DFT results

Calculations on Nb$_{6}$GaSn (No. 200) (keeping the Nb$_{6}$GaGe lattice) with HSE06 yield a near-Fermi-level density of states (DOS, window half-width ≈ 0.2 eV) of 0.921 states/eV per atom.
With HSE06, we obtain for Sr$_{4}$N$_{4}$ClF (No. 5) a near-Fermi-level density of states (DOS, window half-width ≈ 0.2 eV) of 0.154 states/eV per atom.
Calculations on VCrIr$_{6}$ (No. 123) with LDA+SOC yield a near-Fermi-level density of states (DOS, window half-width ≈ 0.2 eV) of 0.812 states/eV per atom, a largest atomic spin magnetic moment of 1.387 μ_B and a magnitude of the largest atomic orbital magnetic moment of 0.025 μ_B.
Calculations on TiSnS2Se2 (P-3m1) with vdW-DF-cx yield a near-Fermi-level density of states (DOS, window half-width ≈ 0.2 eV) of 0.131 states/eV per atom.
With HSE06, we obtain for BaMn$_{2}$PBi (No. 107) (remark: not the ground state) a near-Fermi-level density of states (DOS, window half-width ≈ 0.2 eV) of 0.308 states/eV per atom, a spin polarisation of the electronic states near the Fermi level of 5.61 % and a largest atomic spin magnetic moment of 3.887 μ_B.
With GAM, we obtain for TiSe$_{2}$ (No. 186) (at 4 GPa) a near-Fermi-level density of states (DOS, window half-width ≈ 0.2 eV) of 0.357 states/eV per atom.
Calculations on L12 TiPd$_{3}$ ((111) in-plane biaxial strain of +1.2%) with LDA (remark: doubtful: the average over energy may be far from the value at the Fermi level itself, and can even change the other way) yield a near-Fermi-level density of states (DOS, window half-width ≈ 0.2 eV) of 0.558 states/eV per atom and an average Fermi velocity of 2.103 10⁵ m/s.
With HSE06, we obtain for Rh$_{2}$PbAs (No. 26) (keeping the Rh$_{2}$GeAs lattice) a near-Fermi-level density of states (DOS, window half-width ≈ 0.2 eV) of 0.138 states/eV per atom.
With PBEsol+SOC, we obtain for RhCo$_{3}$Ag$_{3}$Pt (No. 115) a near-Fermi-level density of states (DOS, window half-width ≈ 0.2 eV) of 1.139 states/eV per atom, a largest atomic spin magnetic moment of 1.917 μ_B and a magnitude of the largest atomic orbital magnetic moment of 0.106 μ_B.
With LAK, we obtain for LaIrGa5 (P4/mmm) (on the lattice of LaCoGa5) a near-Fermi-level density of states (DOS, window half-width ≈ 0.2 eV) of 0.265 states/eV per atom.
Calculations on NiCo$_{6}$Ge (No. 187) with HSE06 yield a near-Fermi-level density of states (DOS, window half-width ≈ 0.2 eV) of 0.224 states/eV per atom, a spin polarisation of the electronic states near the Fermi level of -21.80 % and a largest atomic spin magnetic moment of 1.999 μ_B.
With PBEsol+SOC, we obtain for GdMn$_{2}$Si$_{2}$ (No. 139) ((001) in-plane biaxial strain of -0.8%) a near-Fermi-level density of states (DOS, window half-width ≈ 0.2 eV) of 0.535 states/eV per atom, a largest atomic spin magnetic moment of 6.722 μ_B and a magnitude of the largest atomic orbital magnetic moment of 0.025 μ_B.